Simulation summary

Formula	System	Functional	Remark	Rice-Wang change in cleavage work per impurity atom (negative when embrittling), impurity left in place on cleavage [eV]
N_i at the Σ5 (310)[001] STGB of CsCl-type RuAl	area per solute atom of 0.84 nm²	RPBE	not checked against measurements	-0.60